DFT results

We ran r2SCAN+U on CaV<sub>2</sub>O<sub>4</sub> in P1, no. 1 and found that its elastic constant C<sub>45</sub> is -5.2 GPa, its elastic constant C<sub>46</sub> is 4.2 GPa and its elastic constant C<sub>56</sub> is 21.7 GPa.